Simulation summary

Compound & Symmetry & System & Theory & Remark & Result \\
\hline
triclinic C$_{10}$H$_{15}$N$_3$S$_8$ & P1 & - & r2SCAN+D3(BJ) & doubtful & CBM effective mass 3.11 m₀ \\
BeHgZn3Se5 & C2 & C2 order with 50% unlike pairs & r2SCAN & - & orientationally averaged effective hole mass (harmonic average) 0.275 m₀; E$_{rel}$ (reference: Imm2 ordering, 40% unlike pairs) 0.093 meV per atom \\
Ba3CaTi4O10 & I4/mmm & - & HISS & - & magnetization M 0.00 Bohr magnetons per atom \\
Zn$_2$Au$_2$LaMg & C2/m & - & r2SCAN & - & lattice parameter a 7.769 Å; b lattice parameter 4.486 Å; c lattice constant 7.052 Å; density ρ 9.295 g/cm3; mean nearest-neighbour distance 2.764 Å; angle β between the conventional lattice vectors a and c 90.07 degrees \\
monoclinic MnAg$_2$ & C2/m & - & r2SCAN & - & formation energy 0.04 eV atom⁻¹ \\
orthorhombic BaCd$_3$O$_4$ & Cmmm & - & HSE06 & doubtful: it includes the strain energy of another functional's geometry & formation energy -1.36 eV atom⁻¹ \\
monoclinic AuGe$_4$BiSb$_4$ & P2 & under 3 GPa pressure & optB88-vdW & - & density of states within about 0.2 eV of the Fermi energy 0.453 states/eV per atom \\
Co4Cu5Ni & P2/m & +1.6% uniaxial strain along [100], other dimensions held & r2SCAN & - & magnetization M 0.79 Bohr magnetons per atom \\
rhombohedral AlZn$_2$SbO$_6$ & R3 & - & MACE-MPA-0 (machine-learned potential) & - & bulk modulus K 186 GPa \\
LaCu3O4 & Pm-3n & at 4 GPa & HSEsol+SOC & - & theoretical band gap 0.00 eV \\
cubic Y$_4$NO$_3$ & Pm$\bar{3}$m & - & r2SCAN & - & density ρ 6.204 g/cm3; mean nearest-neighbour distance 2.409 Å; lattice parameter a 4.817 Å; average nearest-neighbor distance at the 6-coordinate Y site 2.409 Å \\
In3AlAs2Sb2 & P3m1 & - & MS0 & - & average volume per atom 30.2 Å³ per atom \\
Pd3TeSSe4 & P3m1 & - & r2SCAN+D3(BJ) & - & average volume per atom 20.0 Å³ per atom \\
Fe3Tl2B2 & Cmmm & - & r2SCAN & - & magnetization M 0.84 Bohr magnetons per atom \\
trigonal HfNbPtS$_6$ & P3m1 & +2% [11$\bar{2}$0] uniaxial strain & r2SCAN & - & reflectivity at 589 nm 36.22 %; refractive index at a wavelength of 589 nm 3.717; absorption index k at 589 nm 1.031; refractive index at a wavelength of 193 nm 2.171; absorption index k at 193 nm 1.801 \\
monoclinic Pb$_3$Zn$_3$SeTe$_5$ & Cm & fixed Pb$_3$Cd$_3$SeTe$_5$ cell & HSE06 & - & theoretical smallest direct gap 0.989 eV \\
CsNa2TaSe3O & Cm & - & SevenNet-0+D3(BJ) (machine-learned potential) & - & average volume per atom 28.4 Å³ per atom \\
tetragonal VNbWRu$_3$ & P4mm & (001) plane strained biaxially by +1.6% & TPSS & - & density of states within about 0.2 eV of the Fermi energy 0.940 states/eV per atom \\
trigonal BaIrPtSe$_6$ & P312 & - & LDA & - & density of states within about 0.2 eV of the Fermi energy 0.826 states/eV per atom \\
rhombohedral ordered LiLuPdSn$_{0.5}$Si$_{0.5}$ & R3m & - & mTASK & - & theoretical band gap 0.66 eV \\
InGa3Al3As7 & R3m & - & HSE03+SOC & - & theoretical band gap 0.91 eV \\
cubic ordered Ba$_{0.5}$Sr$_{0.5}$Zr$_{0.5}$Ti$_{0.5}$O$_3$ & F$\bar{4}$3m & +1.5% [001] uniaxial strain & rigid-ion Morse (force field) & - & E(ε) − E(0) 1.805 meV per atom; σ$_{uniaxial}$ (tensile > 0) 2.801 GPa \\
trigonal Pb$_2$CdBr$_6$ & P$\bar{3}$1m & -1.5% [11$\bar{2}$0] uniaxial strain & LDA & - & theoretical smallest direct gap 2.559 eV \\
cubic Li$_3$Ge & Fm$\bar{3}$m & - & PBEsol & - & formation energy -0.34 eV atom⁻¹ \\
orthorhombic WIr$_2$Co & Ama2 & - & PBEsol+DMFT & - & long-time d-shell moment in the paramagnet (maximum over sites) 0.326 μ_B; maximum equal-time d-shell moment 1.504 μ_B; quasiparticle mass enhancement 1.339 \\
trigonal MgCd$_3$Zn$_2$Te$_6$ & P3m1 & - & PBEsol & - & Debye temperature from elastic wave velocities 175.5 K \\
tetragonal LuSnO & P4/nmm & - & PBEsol & - & average volume per atom 18.7 Å³ per atom \\
orthorhombic Fr$_4$AgBr$_3$ & Cmmm & - & r2SCAN & - & CBM effective mass 0.52 m₀ \\
C4H8N2O3 & P21 & at 3 GPa & vdW-DF3-opt1 & - & orientationally averaged effective hole mass (harmonic average) 2.203 m₀ \\
MgZrIrRh & P-42m & - & r2SCAN+rVV10 & - & formation energy -0.80 eV atom⁻¹ \\
Nb5CN4 & R-3m & at 10 GPa & r2SCAN & - & density of states within about 0.2 eV of the Fermi energy 0.392 states/eV per atom \\
tetragonal Hf$_4$VCN$_4$ & I4mm & - & MACE-MPA-0 (machine-learned potential) & - & modulus of rigidity (Hill average) 138.4 GPa; Young's modulus E in the Hill approximation 354.4 GPa; elastic stiffness coefficient c$_{11}$ 468.8 GPa; elastic stiffness coefficient c$_{12}$ 167.3 GPa; elastic stiffness coefficient c$_{13}$ 163.8 GPa; elastic stiffness coefficient c$_{33}$ 494.5 GPa \\